DFT results

We ran HSE06 hybrid DFT on HfZrV10 (C2/m, No. 12) and found that its volume per atom is 14.7 Å³ per atom.

When TiTaMo2 (F-43m) is calculated with vdW-DF2 (remark: doubtful: it includes the strain energy of another functional's geometry), the heat of formation is -0.03 eV/atom.

When Zr2AgAs4 (P-4m2, No. 115) is calculated with HSE12s+SOC, the theoretical E_gap is 0.00 eV.

We ran HSE06+D3 on Br3F (Cmc21, No. 36) and found that its volume per atom is 31.4 Å³ per atom.